DFT results

| Compound | Symmetry | System | Functional | Result | observed |
|---|---|---|---|---|---|
| lead niobium oxide (Pb2NbO4) | I4/mmm | - | GGA-PBEsol | lowest optical phonon at the zone centre (negative if imaginary) -37.31 cm⁻¹ | - |
| titanium tantalum antimonide (TiTaSb) | I4/mmm | +5.4% shear, axes [001] and [110] | r²SCAN | lowest optical phonon at the zone centre (negative if imaginary) 97.99 cm⁻¹ | - |
| HfZrS2Se2 | Cm | - | r2SCAN+D3(BJ) | lowest optical phonon at the zone centre (negative if imaginary) 62.45 cm⁻¹ | - |
| BeMg3SeTeS2 | Cm | ε_[010] = +1.6%, uniaxial | r²SCAN | lowest optical phonon at the zone centre (negative if imaginary) 65.36 cm⁻¹; mean electronic relative permittivity 4.579; long-wavelength refractive index (mean over directions) 2.140 | - |
| Bi2STeCl2 | P3m1 | - | HSE06+D3 | lowest optical phonon at the zone centre (negative if imaginary) 14.73 cm⁻¹ | - |
| Ga2Al2N3As | P3m1 | - | HSE | lowest optical phonon at the zone centre (negative if imaginary) 60.91 cm⁻¹ | - |
| RuCo2Ga | Fm-3m | - | PET-OMat-S (machine-learned potential) | lowest optical phonon at the zone centre (negative if imaginary) 162.4 cm⁻¹ | - |
| K3H2F | Immm | - | GGA-PBEsol | lowest optical phonon at the zone centre (negative if imaginary) 92.51 cm⁻¹; mean electronic relative permittivity 2.539; long-wavelength refractive index (mean over directions) 1.594 | - |
| In2GaAlO6 | P-6m2 | - | GGA-PBEsol | lowest optical phonon at the zone centre (negative if imaginary) 87.41 cm⁻¹; mean electronic relative permittivity 4.232; mean lattice thermal conductivity at 300 K 21.52 W/(m K); lattice thermal conductivity across the c axis at 300 K 22.99 W/(m K); mean lattice thermal conductivity at 300 K with a single isotope of each element 21.59 W/(m K); long-wavelength refractive index (mean over directions) 2.057 | - |
| Sn2GePb5 | Pm | +4.5% biaxial strain in the (001) plane, other dimensions held | r²SCAN | lowest optical phonon at the zone centre (negative if imaginary) 20.60 cm⁻¹ | - |
| AgAlS2 | R-3m | - | GGA-PBEsol | lowest optical phonon at the zone centre (negative if imaginary) 67.89 cm⁻¹; mean electronic relative permittivity 7.324; long-wavelength refractive index (mean over directions) 2.706; birefringence (extraordinary less ordinary index) 0.255 | AgAlS2 (chalcopyrite, I-42d): refractive index 2.3 |
| barium tin zinc antimonide (BaSnZnSb2) | Cmc2_1 | - | PET-OMAD-S (machine-learned potential) | lowest optical phonon at the zone centre (negative if imaginary) 42.43 cm⁻¹ | - |